Computed values

According to DFT-PBEsol, ordered In0.25Ga0.5Al0.25P in P-4m2 (under uniaxial strain of +4.5% in the [001] direction) has a ⟨ε_⊥⟩ of -1.395 %.
At the DFT-PBEsol level, ordered In0.5Al0.5P in P-4m2 (under uniaxial strain of +2% in the [001] direction) shows a ⟨ε_⊥⟩ of -0.678 %.
According to PBE+D3(BJ), SnSeTe in P3m1 (under uniaxial strain of -0.75% in the [1-100] direction) has a ⟨ε_⊥⟩ of 0.267 %.
At the DFT-PBE level, Pt6PbSb in P4/mmm (under uniaxial strain of +0.75% in the [110] direction) shows a ⟨ε_⊥⟩ of -0.311 %.
At the DFT-PBEsol level, trigonal Te (under uniaxial strain of -1.6% in the [11-20] direction) shows a ⟨ε_⊥⟩ of 0.413 %.
At the DFT-r2SCAN level, ZrTa2C3 in P-3m1 (under uniaxial strain of +2.4% in the [0001] direction) shows a ⟨ε_⊥⟩ of -0.560 %.
At the DFT-PBE level, CuPt-ordered InGaSb2 in R3m (+1% uniaxial strain along [0001]) shows a ⟨ε_⊥⟩ of -0.203 %.
At the DFT-PBE level, ordered SnS1.75Se0.25 in R3m (under uniaxial strain of +0.75% in the [1-100] direction) shows a ⟨ε_⊥⟩ of -0.164 %.
At the DFT-PBE level, β-Sn3N4 (under uniaxial strain of +0.75% in the [0001] direction) shows a ⟨ε_⊥⟩ of -0.207 %.
At the DFT-PBE level, RuCoNiSi6 in P3m1 (-2.25% uniaxial strain along [0001]) shows a ⟨ε_⊥⟩ of 0.764 %.
According to DFT-PBE, Ni4Zn in R-3m (-2.4% uniaxial strain along [0001]) has a ⟨ε_⊥⟩ of 0.691 %.
According to DFT-r2SCAN, HfTiNbN3 in P-3m1 (under uniaxial strain of +1.5% in the [0001] direction) has a ⟨ε_⊥⟩ of -0.507 %.
According to DFT-PBE, Pt2Si3 in P6_3/mmc (under uniaxial strain of +1% in the [1-100] direction) has a ⟨ε_⊥⟩ of -0.416 %.
At the DFT-PBEsol level, YSc4N5 in R-3m (under uniaxial strain of +0.5% in the [0001] direction) shows a ⟨ε_⊥⟩ of -0.095 %.
At the DFT-PBE level, MgZnO2 in P4/mmm (-2.4% uniaxial strain along [110]) shows a ⟨ε_⊥⟩ of 0.834 %.
At the DFT-PBE level, 3R-AgNiO2 in R-3m (under uniaxial strain of -2.4% in the [11-20] direction) shows a ⟨ε_⊥⟩ of 1.069 %.